Calculated properties

| compound | system | method | remark | result |
|---|---|---|---|---|
| methylated amorphous SiO2 with 2.8 × 10¹⁴ Si-CH3/cm² and 1.4 × 10¹⁴ OH/cm² (SiOCH model) | reaction O-H* + Hf(MeCp)2Me2 → O-Hf(MeCp)2Me* + CH4 (Hf(MeCp)2Me2 = dimethylbis(methylcyclopentadienyl)hafnium), 1.45 nm² cell | r²SCAN+rVV10 | one patch of a glass that a learned potential made; the slab may have a lower form | Bader charge of the reacting O atom at the transition state -1.52 e; Bader charge of the reacting H atom at the transition state 0.54 e; Bader charge of the reacting Hf atom at the transition state 2.21 e; Bader charge of the reacting C atom at the transition state -0.51 e |
| amorphous Al2O3 with 7.2 OH per nm² | reaction O-H* + AlMe2(OiPr) → O-AlMe(OiPr)* + CH4 (AlMe2(OiPr) = isopropoxodimethylaluminium) at a full inhibitor layer of aniline (bound by aniline + OH* → C6H6N* + H2O; 4.5 per nm²), 1.11 nm² cell | r²SCAN+rVV10 | one patch of a glass that a learned potential made; the slab has a lower form | Bader charge of the reacting O atom at the transition state -1.57 e; Bader charge of the reacting H atom at the transition state 0.48 e; Bader charge of the reacting Al atom at the transition state 2.48 e; Bader charge of the reacting C atom at the transition state -0.68 e |
| amorphous HfO2 film surface with an areal OH density of 6.7/nm² | reaction O-H* + Hf(NMe2)4 → O-Hf(NMe2)3* + HNMe2 (Hf(NMe2)4 = tetrakis(dimethylamido)hafnium) at a full inhibitor layer of butylamine (bound by BuNH2 + OH* → C4H10N* + H2O; 4.2 per nm²), 1.19 nm² cell | r²SCAN+rVV10 | a surface atom is drawn up, over an unknown barrier; an unconfirmed saddle; one patch of a glass that a learned potential made | Bader charge of the reacting O atom at the transition state -1.33 e; Bader charge of the reacting H atom at the transition state 0.54 e; Bader charge of the reacting Hf atom at the transition state 2.46 e; Bader charge of the reacting N atom at the transition state -1.26 e |